PBEsol+DMFT at 600 K gives potassium ferrate (K2FeO4) (Fd-3m, cubic) (double counting: following, kelvin: 600) a relative spectral weight of the magnetic ions at the poorer edge of that gap of 46 %.

r2SCAN meta-GGA predicts that CuRb3C4 (P63/mmc, hexagonal) has a crystal density of 2.84 g/cc, an energy above the lowest-energy combination of other phases of 259 meV per atom and a cohesive energy per atom of 4.35 eV per atom.

optB86b-vdW gives InLaBr4 (I41/amd, tetragonal) a cell volume per atom of 33.3 Å3/atom.

r2SCAN meta-GGA predicts that FeMn2NaO6 (Pmmn, orthorhombic) has a cell volume per atom of 9.5 Å3/atom.

r2SCAN meta-GGA predicts that Cu2Cl3 (Imm2, orthorhombic) (remark: metallic, and in good metals electrons carry most of the heat) has a Debye-averaged speed of sound of 1.53 km s⁻¹, a highest acoustic velocity v_max over all propagation directions of 3.37 km s⁻¹, a speed of the slowest acoustic mode in its slowest direction of 0.89 km s⁻¹, a Zac (polycrystalline) of 9.3 MRayl and a minimum lattice thermal conductivity at room temperature (Cahill model) of 0.38 W m⁻¹ K⁻¹.

r2SCAN meta-GGA predicts that Be2SiON2 (I-4m2) has a cell volume per atom of 7.8 Å3/atom.

r²SCANh predicts that CdZn2BeTe4 (I-42m) has a computed energy band gap of 2.59 eV.

r2SCAN meta-GGA predicts that ZnPt2Co (P4/mmm, tetragonal) has a crystal density of 15.37 g/cc, an energy above the lowest-energy combination of other phases of 36 meV per atom, a cohesive energy per atom of 4.74 eV per atom and a N(EF) of 0.38 per eV per atom.

r2SCAN meta-GGA gives OsSi2P4 (Cmc21) a magnetization M of 0.00 μB/atom.

r2SCAN meta-GGA predicts that KNaCr2O4 (Imma) has a magnetization M of 0.75 μB/atom.

r²SCAN+rVV10 gives AlFr3Cl6 (C2/c, monoclinic) a cell volume per atom of 32.7 Å3/atom.

r2SCAN meta-GGA predicts that EuPdGaSn (Cmc21) has a cell volume per atom of 22.0 Å3/atom.

r²SCAN+rVV10 gives NiTiAs (P4/nmm, tetragonal) a crystal density of 7.36 g/cc, an energy above the lowest-energy combination of other phases of 38 meV per atom, a cohesive energy per atom of 5.11 eV per atom and a N(EF) of 0.80 per eV per atom.

r²SCAN+rVV10 gives IrSiAs (Pmn21, orthorhombic) a cell volume per atom of 16.2 Å3/atom.

r²SCAN+rVV10 predicts that HgAgSBr (P2/m, monoclinic) has a magnetization M of 0.00 μB/atom.

r²SCAN+rVV10 gives CrTeBr (Pmmn) (remark: the magnetic order is undecided) a maximum local magnetic moment of 3.06 μB, a volume magnetization μ0M of 0.45 T, an abs(P(EF)) of 66 % and a min(E_non-FM) − EFM of 1 meV per magnetic atom.